Calculated properties

Q: What does RPA+ on r²SCAN's orbitals give for Ti_i diffusion in HfO2 (monoclinic, 4+ charge state) (remark: this method missed its lab check)?
A: The migration energy along the [1 0 1] direction is 2.42 eV.

Task: estimate the DFT (r2SCAN) result for v_Ti-mediated Sn_Ti diffusion in TiO2 (space group I41/amd, no. 141) (anatase, 4- charge state) (remark: The r2SCAN search in 96 sites also met a path whose top is at only about 2.1 eV).
Answer: migration barrier for 3D diffusion 2.55 eV and highest transition-state energy among solute hops 2.55 eV

Q: What does hybrid DFT (HSE06) give for Ag_i diffusion in BN (space group P63/mmc, no. 194) (hexagonal, 1+ charge state)?
A: The barrier to migration along the (0 0 1) plane is 0.04 eV.

Q: What does DFT (r2SCAN) give for Au_i diffusion in ordered Hf0.5Zr0.5O2 (space group Pc, no. 7) (ordered ferroelectric, 1- charge state) (remark: In r2SCAN a form with the displaced host atom further from the guest, or the host further rearranged, lies up to 0.1 eV below the lowest compact form)?
A: The migration energy along [1 0 0] is 1.19 eV, the upper-bound migration energy E_m parallel to the (0 1 0) plane is 1.25 eV and the E_m (3D, upper bound) is 2.35 eV.

Task: estimate the DFT (r2SCAN) result for He_i diffusion in AlN (wurtzite, neutral charge state) (remark: this method missed its lab check).
Answer: migration energy along the [0 0 1] direction 1.76 eV

Q: What does hybrid DFT (HSE06) give for Pd migration by the interstitial mechanism in Y3Al5O12 (space group Ia-3d) (garnet, charge 0)?
A: The migration barrier for 3D diffusion is 0.32 eV.

Q: What does DFT (r2SCAN) give for Mg_i diffusion in ZrO2 (space group P21/c, no. 14) (monoclinic, 2+ charge state)?
A: The migration barrier for 3D diffusion is 2.53 eV.

Task: estimate the hybrid DFT (HSE06) result for H_i diffusion in C (space group Fd-3m, no. 227) (diamond-cubic, 1+ charge state).
Answer: migration barrier for 3D diffusion 0.16 eV